Within rev-vdW-DF2//r2SCAN+rVV10, the removal of one surface atom as Ag(g) on Cl adsorbed on clean Ag(100), coverage 9.0 nm⁻² (lateral cell area of 1.33 nm²) (remark: not checked against measurements; a rebuilt layer, which a real surface needn't reach; an upper bound) is found to have a lowest removal energy found among the sites, with any ligands supplied by the surface of 2.76 eV.
Ni(CO)₄ on Al/Ni-terminated NiAl(110) with 22.4 preadsorbed Ni atoms per nm² (simulation cell of 0.94 nm² in the surface plane) was studied in rev-vdW-DF2 (remark: the surface itself rearranges; an adsorbed state may be short-lived; it may split as it lands), where its net adsorbate charge (Bader partitioning of the electron density) equals -1.02 e, its work function shift upon adsorption equals 0.36 eV and its highest harmonic wavenumber of the adsorbate equals 2071 cm^-1.
Within HSE06, Zrᵢ in monoclinic O₂Zr (charge -1, spin 1/2, about C1 symmetry, nucleus: Zr with 7 O at 2.04 to 2.29 Å, 3.37 Å from the atom with the most spin) (remark: not checked against measurements) is found to have a ⁹¹Zr nuclear quadrupole coupling constant (NQCC) of -28.3 MHz and an EFG asymmetry parameter η of 0.57.
The reaction MoCl5 → MoCl4* + Cl* at a full inhibitor layer of C6H6 (bound by C6H6 → C6H5* + ½ H2; 2.7 per nm²), less one molecule per cell, on W(110) (clean surface) (lateral cell area: 1.48 nm²) was studied in rev-vdW-DF2//r2SCAN+rVV10 (remark: not checked against measurements), where its energy of the adsorbed products relative to the separated reactants equals -5.39 eV.
Within LAK, AuCaIn₂ (Cmcm, orthorhombic) (after r2SCAN structural relaxation, unit cell with a < c < b) is found to have an areal ballistic conductance for transport normal to the (111) plane of 0.391 ×10¹⁵ S/m².
Oᵢ–Hᵢ in GaInO₄Zn (P2/m, monoclinic) (Ga and Zn ordered in rows, charge +1, C1 symmetry, atom: the defect's H, with 1 O as neighbours) was studied in r2SCAN, where its Einstein wavenumber ν̃_E in the stiffest direction with the remaining atoms held fixed equals 3197 cm^-1, its second-highest vibrational wavenumber from the single-atom partial Hessian (all other atoms frozen) equals 1032 cm^-1 and its Einstein wavenumber along the softest principal axis (all other atoms fixed) equals 927 cm^-1.
Within RPBE//r2SCAN+rVV10, the etch step *OH + *OH → *O + H2O(g) (H2O forming from OH and a neighbouring OH; once the site has reacted with 2 HBr) on tetragonal SrTiO₃(001) (clean, SrO-terminated) (lateral cell area of 1.21 nm²) (remark: not checked against measurements; the initial surface may have a lower form) is found to have an E_rxn to the isolated products of 0.93 eV.
The reaction La-O-H* + Hf(NMe2)4 → La-O-Hf(NMe2)3* + HNMe2 (next cycle's ligand exchange; following O-H* + LaCp3 → O-La(C5H5)2* + CpH and then O-La(C5H5)2* + H2O → O-La(C5H5)(OH)* + CpH and then O-La(C5H5)(OH)* + H2O → O-La(OH)2* + CpH; the grafted La is bonded to two O and two OH of the surface) on hydroxylated (101) surface of α-cristobalite SiO₂, 4.9 OH nm⁻², all single silanols (1.63 nm² slab cell) was studied in rev-vdW-DF2//r2SCAN+rVV10 (remark: r2SCAN+rVV10 missed its lab check on barriers; a barrierless path may exist; a lower path may exist), where its ETS − E(separated reactants) equals -1.57 eV, its reverse activation energy from the adsorbed products equals 1.16 eV and its overall activation energy, largest rise from any state to a later one, with desorption included equals 1.12 eV.
Within HSE06, Zr on Hf's site next to a vacancy of O in monoclinic HfO2 (P21/c) (on the O site with 4 Hf neighbours at a mean 2.20 Å, net spin 0 μB at charge 0 and 1 μB at charge -1) (remark: the host also self-traps holes; such values missed their lab check) is found to have a FWHM at 0 K of the luminescence from hole capture by a centre of charge -1 of 0.48 eV.
Within transition-state theory on rev-vdW-DF2//r2SCAN+rVV10, the reaction Hf(NMe2)4 → C8H23HfN4* + H* (by C-H scission; Hf(NMe2)4 = tetrakis(dimethylamido)hafnium) at a full inhibitor layer of hexafluoroacetylacetone (enol) (bound by Hhfac → C5HO2F6* + ½ H2; 2.5 per nm²), less one molecule per cell, on Ru(0001) (clean surface) (in-plane cell area 1.57 nm², pressure of the gas 10 Pa) (remark: not checked against measurements; assumes that the H is carried off; with estimated vibrations) is found to have a common logarithm of the net per-site reaction rate in s⁻¹ at 150 °C, competition from other reactions ignored of 4.1, a common logarithm of the net per-site reaction rate in s⁻¹ at 250 °C, competition from other reactions ignored of 4.1 and a common logarithm of the net per-site reaction rate in s⁻¹ at 350 °C, competition from other reactions ignored of 3.6.
Within r2SCAN+rVV10, Bi_Mo point defect in suspended monolayer 2H-MoS₂ (remark: a lower bound, as the guest's own compounds aren't counted; not checked against measurements) is found to have a neutral-state formation energy at Mo-rich chemical potentials, with solid bismuth as the Bi source of 6.42 eV and a neutral-state formation energy at S-rich chemical potentials, with solid bismuth as the Bi source of 3.64 eV.
a 2-atom Ta cluster on Mo(110) (lowest form found, unreacted with the surface) was studied in PBEsol (remark: the same calculation in r2SCAN+rVV10 missed its lab check), where its Eb/n relative to isolated adatoms (positive = attractive) equals 0.32 eV, its E_(N−1) + E1 − EN (adsorbed clusters and isolated adatom) equals 0.64 eV, its formation energy per atom with respect to bulk metal equals 0.90 eV and its per-atom atomization energy of the supported cluster, to free atoms and the bare surface equals 8.03 eV.
Within ωB97M-V//r2SCAN+rVV10, the reaction Zn(dmae)2* → Zn vacancy + Zn(dmae)2(g) (dmae = 2-dimethylaminoethoxide) at a top Zn atom (originally bonded to 4 F and 1 O) on fluorinated ZnO(10-10) in the wurtzite structure, 11.9×10¹⁴ F/cm² (lateral cell area of 1.34 nm²) (remark: not checked against measurements; the surface is metastable, as it has a lower form) is found to have an etch product desorption energy of 3.68 eV.
the reaction CH3CCH* → CH2CCH* + H* on N-terminated ε-TaN(10-11) was studied in rev-vdW-DF2, where its stretched C-H bond length in the TS geometry (bond breaking) equals 1.61 angstrom, its magnitude of the imaginary vibrational wavenumber at the saddle point, slab kept rigid equals 956 cm^-1, its Bader charge on the adsorbate in the transition state (net) equals -1.60 e and its zero-point energy correction to the forward activation energy equals -0.14 eV.
Within rev-vdW-DF2, the reaction NH2* + O* → NH* + OH* on Ni/Si-terminated NiSi(010) (axes b < a < c) (remark: this method missed its lab check) is found to have a transition-state energy relative to the separately adsorbed reactants of 1.03 eV.
Nᵢ–B_{Al} in AlN (most stable geometry for each charge state) was studied in r2SCAN (remark: not checked against measurements), where its Ω_rel for q = -1 with EF at the valence-band maximum equals 0.7 Å³, its relaxation volume (charge state -1, electron reservoir at the CBM) equals -6.1 Å³, its ∂E^f/∂ε_biax, (001) plane, tensile ε > 0, q = -1, EF = VBM equals -140 meV/%, its dE_f/dε for uniaxial stress ∥ [100] (ε > 0 in tension, q = -1, EF = E_VBM, min. over orientations) equals -96 meV/% and its formation energy change per unit tensile strain under [100] uniaxial stress, highest value over orientations, q = -1, EF at the valence band maximum equals 42 meV/%.
Within r2SCAN+rVV10//rev-vdW-DF2, scission of PH₂* into PH* and H* on the (011) face of IrSi terminated by Si (axes b < a < c) (remark: not checked against measurements) is found to have a reaction energy with each species adsorbed separately of -0.22 eV.
An O atom (bonded to 3 In at 2.04 to 2.13 Å) in In-Ga-Zn oxide (amorphous, 2:2:1 metal atomic ratio) (defect-free, melt-quenched sample 4) was studied in r2SCAN with semicore states (remark: such values missed their lab check; a learned potential made the glass), where its ¹⁷O C_Q equals 3.88 MHz.
vacant O site near the boundary between non-crystalline HfO₂ and non-crystalline InGaZn₄O₇ (1.8 Å into the amorphous HfO2 from interface 1, total charge +2, reaction: H in the O vacancy + H on a nearby anion → the vacancy + H2) was studied in HSE06 (remark: one path at one site in one model; may include a change elsewhere in the stack; not checked against measurements), where its back-reaction barrier, Eb,rev equals 0.81 eV.
Within CCSD(T)//ωB97X-D3(BJ), the gas-phase reaction WCl5 + SiH(OSiH3)3 → WHCl4 + SiCl(OSiH3)3 (second reactant: a molecular model of a hydride; surface modeled: silica) (remark: not checked against measurements; strong spin-orbit coupling is left out) is found to have an enthalpy of reaction at 298 K of -20.8 kJ/mol.
Within r2SCAN, Asᵢ in alpha-BeO (remark: this charge state isn't settled) is found to have a d_min(As–O), q = +5 of 1.80 angstrom, a d_min(As–O), q = +3 of 1.79 angstrom, a d_min(As–O), q = +1 of 1.83 angstrom, a d_min(As–O), q = 0 of 1.78 angstrom and a d_min(As–O), q = -1 of 1.84 angstrom.
The reaction MoCl5 → MoCl4* + Cl* at a full inhibitor layer of (dimethylamino)trimethylsilane (bound by SiMe3(NMe2) + H* → SiC3H9* + C2H7N; 2.7 per nm²), less one molecule per cell, on amorphous WO₃ with 4.1 OH/nm² (model of the native oxide on W) (in-plane cell area 1.46 nm², pressure of the gas 10 Pa) was studied in transition-state theory on HSE06-D3(BJ)//r2SCAN+rVV10 (remark: not checked against measurements; from a constrained structure, not a true saddle; one patch of a glass that a learned potential made; the product can fall back, so it assumes a further step that takes 1 s; with estimated vibrations), where its common logarithm of the net per-site reaction rate in s⁻¹ at 250 °C, competition from other reactions ignored equals -4.1, its common logarithm of the net per-site reaction rate in s⁻¹ at 400 °C, competition from other reactions ignored equals -6.2 and its common logarithm of the net per-site reaction rate in s⁻¹ at 550 °C, competition from other reactions ignored equals -7.5.
A surface Ir atom (bonded to 9 Ir, and to N and Hf of the adsorbate; 0.2 Å above the adsorbate-free surface's top heavy atom; one of 2 alike) beside the adsorbed product of the step Hf(NMe2)4 → Hf(NMe2)3* + NMe2* on bare Ir(111) slab (coverage = 0.98/nm2) was studied in RPBE ΔSCF on r2SCAN+rVV10 geometries (remark: its lab check passed, but had no case like this; the product may have lower forms), where its BE(Ir 4f7/2) relative to the Fermi edge with single-line experimental calibration equals 60.62 eV and its Ir 4f7/2 chemical shift referenced to the substrate's own Ir 4f7/2 line equals -0.19 eV.
a shorted capacitor of polar (Pca21) Hf0.5Zr0.5O2 (001) between Mo(110) electrodes (8 cation planes thick, ordered alloy, bcc Mo strained to fit the film, abrupt single-domain model, polarization counted from cubic fluorite, polarized from bottom to top, with one O vacancy between cation planes 6 and 7 from the bottom, on a site that is fourfold in the bulk, one per 79 Å², neutral cell) was studied in RPBE on r2SCAN+rVV10 geometries (remark: not checked against measurements), where its E_f(vacancy) (vs. O₂ at 0 K, uncorrected) equals 5.21 eV.